Calculated properties

## COH/C49-TiSi₂(021) (Si-terminated, a < c < b)
RPBE//rev-vdW-DF2 results
remark: the same calculation in rev-vdW-DF2 missed its lab check
E_f [CH₄(g)/H₂O(g)/H₂(g) reference]: 2.47 eV

## Ge(100)-(2×1), with one H on each dimer atom, reaction Ge-H* + SiMe3(NMe2) → Ge-NMe2* + SiHMe3 (ligand's swap with surface hydrogen), 1.28 nm² cell
RPBE//r²SCAN+rVV10 results
remark: not checked against measurements
activation barrier from the adsorbed state: 2.10 eV
apparent activation energy (TS relative to the separated reactants): 2.41 eV
E_b,rev referenced to the adsorbed products: 1.55 eV
E_a,overall incl. desorption (largest energy increase from any state to a later one): 2.41 eV

## wurtzite-type AlN with gadolinium substituted on 16.7% of the cation sites, (0001) film at -2% biaxial strain, one quasi-random Al40Gd8N48 cell
DFT (r2SCAN) results
remark: not checked against measurements
clamped static relative permittivity perpendicular to the c axis: 9.23
clamped static relative permittivity along the c axis: 11.01

## wurtzite-structure AlN containing 25 at.% magnesium and 12.5 at.% tantalum relative to total cations, (0001) film at +2% biaxial strain, one quasi-random Al30Mg12Ta6N48 cell, single domain
r²SCAN+rVV10 results
remark: not checked against measurements
elastic constant C11: 286 GPa
elastic constant C12: 113 GPa
elastic constant C13: 113 GPa
elastic constant C33: 171 GPa
elastic constant C44: 106 GPa

## Er-doped polar orthorhombic Hf₀.₅Zr₀.₅O₂ (Pca2₁) with Er on 6.25% of cation sites and charge-compensating vacancies on 1.56% of O sites, (001) film at +2% biaxial strain, one quasi-random Hf15Zr15Er2O63 cell
DFT-PBEsol results
remark: not checked against measurements; 4f levels left out
computed band gap (counting any defect levels): 3.38 eV

## the gas-phase reaction WOI4 → WOI3 + I
ωB97M-V//PBE0-D3(BJ) results
remark: unsure, as CCSD(T) disagrees
BDE at 298 K: 86.4 kJ mol⁻¹
ΔG_rxn at 298 K and 1 bar: 40 kJ mol⁻¹
ΔG_rxn at 500 K and 1 bar: 8 kJ mol⁻¹
ΔG_rxn at 700 K and 1 bar: -24 kJ mol⁻¹

## gaseous TiCl3Br⁺, doublet, cation of: bromotrichlorotitanium
ωB97X-D3(BJ) results
distance from the Ti centre to the nearest ligand Cl atom: 2.104 angstrom
longest center-to-ligand Ti–Cl distance: 2.185 angstrom
Ti–Br separation: 2.430 angstrom
smallest Br–Ti–Cl bond angle: 76 deg
θ_max(Br–Ti–Cl): 114 deg
smallest Cl–Ti–Cl bond angle: 115 deg

## amorphous Si₃N₄ with surface densities of 4.3 NH₂ and 4.3 NH per nm², reaction Ru(tmm)(CO)3 → Ru(tmm)(CO)2* + CO (Ru(tmm)(CO)3 = tricarbonyl(trimethylenemethane)ruthenium) at a full inhibitor layer of benzoic acid (bound by PhCOOH + NH2* → C7H5O2* + NH3; 4.3 per nm²), less one molecule per cell,, 1.16 nm² cell, gas at 10 Pa
transition-state theory on optB88-vdW//r²SCAN+rVV10 results
remark: not checked against measurements; a higher saddle may lie on the way; from a constrained structure, not a true saddle; its edge-sharing tetrahedra may be unusually reactive; one patch of a glass that a learned potential made; the slab has a lower form; with estimated vibrations
log10 of the rate constant from the adsorbed state in s⁻¹ at 250 °C: -15.9

## N_O in amorphous In-Ga-Zn-O (In:Ga:Zn = 2:3:1), at an O site originally bonded to Ga at 1.86 Å, Ga at 2.06 Å, In at 2.20 Å, In at 2.23 Å, Fermi level at the conduction band minimum, against ½N2 and ½O2
HISS results
remark: a learned potential made the glass; not checked against measurements, and a related check on crystals missed; one site in one model
E_f (q = +1): 6.56 eV
E_f (q = -1): 3.27 eV

## dimerized Si(100) (2×1) with one Si-H bond on every dimer atom vs. a-SiO₂ with [OH] = 4.1 nm⁻², initial uptake of tricarbonyl(trimethylenemethane)ruthenium after the inhibitor (dimethylamino)trimethylsilane (100 Pa; a layer with a one-molecule gap in each cell wherever it stays), precursor at 10 Pa
transition-state theory on HSE06-D3(BJ)//r²SCAN+rVV10 (no better than guessing on published processes) results
remark: r2SCAN+rVV10 missed its lab check on sticking probabilities; first steps on ideal surfaces, not a film's selectivity; one patch of a glass that a learned potential made; the reference surface relaxed to a lower form; the slab has a lower form; this approach missed its lab check on selectivity; uptake on H-terminated Si is rough; uptake on SiO2 is rough
log10 uptake rate ratio (H-terminated Si/SiO₂) at 150 °C: 3.0

## aqueous-phase [La(C₂H₆O₇P₂)(H₂O)₆]+, square antiprismatic, singlet, ligand bound by 2 phosphoryl O, protonated at alcohol O and phosphoryl O ×2; ligand, in any protonation state: 1-hydroxyethane-1,1-diphosphonate
B3LYP-D4/C-PCM with 12 explicit outer waters results
average La–O(phosphoryl) bond length: 2.510 angstrom
average La–OH₂ bond length: 2.654 angstrom
number of solute–outer water hydrogen bonds with the solute as donor: 12
number of hydrogen bonds accepted from outer-sphere water molecules: 7

## a-SiO₂ (4.1 OH/nm²), reaction O-H* + Ru(acac)2(CO)2 → O-Ru(acac)(CO)2* + Hacac (Ru(acac)2(CO)2 = bis(acetylacetonato)dicarbonylruthenium), 1.45 nm² cell
HSE06-D3(BJ)//r²SCAN+rVV10 results
remark: not checked against measurements; one patch of a glass that a learned potential made; the slab has a lower form
energy change of reaction from isolated reactants to adsorbed products: -0.98 eV
net reaction energy with reactants and products at infinite separation: 0.84 eV
reaction energy from the separated reactants to the separated products, with the surface annealed: 0.49 eV
reaction energy for desorption of the gaseous product: 1.82 eV